DFT results

crystal	space group	system	functional	result
RbLaIn2Br6	R3	-	DFT (PBEsol)	minimum optical phonon frequency ω_min at the Γ point (imaginary modes negative) 30.53 cm⁻¹; relative permittivity εr (electronic contribution, averaged over directions) 3.799; n_avg (long-wavelength limit, mean over directions) 1.949; ne − no -0.039
Zr2PtS6	P-3m1	under uniaxial strain of +3% in the [1-100] direction	LAK	calculated smallest valence-to-conduction band gap at the same k-point 1.613 eV